Calculated properties

Compound, Symmetry, Case, Functional, ¹⁴N Fermi contact hyperfine constant [MHz], Dipolar hyperfine coupling T of ¹⁴N (A∥ = A_iso + 2T) [MHz], ¹⁴N NQCC [MHz], Voronoi spin population of the atom [electrons]
β-Si3N4, P63/m, "Pt on Si's site, charge -3, spin 1/2, about C1 symmetry, nucleus: N with 3 Si at 1.72 to 1.77 Å, 3.13 Å from the atom with the most spin", PBEsol on HSE06 geometries, 7.14, 1.66, -2.08, 0.041